crystal	space group	functional	result
Y2ZnAl2	P4/mbm	DFT (r2SCAN)	bare plasma frequency ω_pl 2.66 eV; rms Fermi velocity ⟨v_F²⟩^(1/2) 3.96 ×10⁵ m/s; resistivity–mean free path product (ρλ) 30.0 ×10⁻¹⁶ Ω m²; ω_p,min 2.50 eV; maximum Drude plasma frequency 2.96 eV; figure of merit ρλ along the optimal transport axis 23.1 ×10⁻¹⁶ Ω m²
FeHPZr	#129	DFT (r2SCAN)	computed electronic band gap 0.00 eV
KLaF4	Pnma	r²SCAN shifted to the HSE06 gap	refractive index extrapolated to infinite wavelength 1.50; electronic part of the relative permittivity (ε_el) 2.26; real part of the complex refractive index at 589 nm 1.51; birefringence Δn at long wavelengths 0.010; birefringence (λ = 589 nm) 0.010; Abbe number 100
La3CuSiSe7	P63	r²SCAN+rVV10	K_0 59 GPa
BiGaHK	#156	r²SCAN+rVV10	electron occupation of the 3p subshell per potassium atom 6.0; occupied K 3p band centre relative to the VBM -14.63 eV; electron occupation of the 4s subshell per gallium atom 1.1; occupied Ga 4s band centre relative to the VBM -6.77 eV; electron occupation of the 4p subshell per gallium atom 2.1; electron occupation of the 6s subshell per bismuth atom 1.6
Ni7PtSi8	#2	DFT (r2SCAN)	d_NN(Ni–Si) 2.24 angstrom; d_NN(Pt–Si) 2.37 angstrom
Cl6Li3Tl	#146	DFT (r2SCAN)	electron density-of-states effective mass 1.2 mₑ; N_C (300 K) 3.5e+19 cm^-3; ΔE to next CB 4.52 eV; hole effective mass 3.5 mₑ; hole density-of-states effective mass 8.8 mₑ; effective density of states in the valence band at 300 K 6.6e+20 cm^-3
Hg3(BO3)2 (mercury(II) orthoborate)	#167	r²SCAN+rVV10 shifted to the HSE06 gap	refractive index extrapolated to infinite wavelength 1.99; electronic part of the relative permittivity (ε_el) 3.97; real part of the complex refractive index at 589 nm 2.04; birefringence Δn at long wavelengths 0.259; birefringence (λ = 589 nm) 0.288; Abbe number 28